Calculated properties

Crystal  System  Functional  Remark  Result
amorphous mixed oxide of indium, gallium and zinc in the atomic proportions 1:1:2  Zn atom (neighbours O at 1.86, 1.90 and 1.96 Å; nearest metal Zn at 2.72 Å; 2.11 Å from the defect) at an O vacancy (charge +2; the missing O was bonded to 2 In and 2 Zn; nearest metals Zn at 2.1 Å, In at 2.1 Å, In at 2.5 Å, Zn at 2.7 Å and Zn at 3.3 Å)  LAK on r²SCAN geometries  such values missed their lab check; a learned potential made the glass  ⁶⁷Zn quadrupole coupling constant (C_Q) 46.6 MHz; quadrupole asymmetry parameter η 0.61
amorphous mixed oxide of indium, gallium and zinc in the atomic proportions 10:1:1  In atom (bonded to 6 O; 2.56 Å from the defect) at interstitial H (charge +1; as a hydroxyl; nearest metals Zn at 2.2 Å, In at 2.6 Å, In at 2.7 Å, In at 2.8 Å and In at 2.9 Å)  DFT (r2SCAN)  such values missed their lab check, which had only other elements; a learned potential made the glass  quadrupole coupling constant C_Q of ¹¹⁵In 198 MHz; quadrupole asymmetry parameter η 0.83
gas-phase reaction Ir(acac)(cod) → Ir(cod) + acac  acac: acetylacetonate, cod: 1,5-cyclooctadiene  a collision-limit estimate on ωB97M-V//PBE0-D3(BJ) with Lindemann falloff  not checked against measurements  log10 of the upper limit to the rate constant in s⁻¹ at 300 °C in 100 Pa of N2 -23.0
ζ-Nb2O5  point defect Cl_O, on the 8f site with 2 Nb neighbours at a mean 1.94 Å  DD-RSH-CAM  -  nearest-neighbour Cl–Nb distance, charge state +1 2.37 Å; off-center distance of the Cl dopant, charge state +1 0.57 Å; nearest-neighbour Cl–Nb distance, charge state 0 2.35 Å; off-center distance of the Cl dopant, charge state 0 0.65 Å; nearest-neighbour Cl–Nb distance, charge state -1 2.36 Å; off-center distance of the Cl dopant, charge state -1 0.65 Å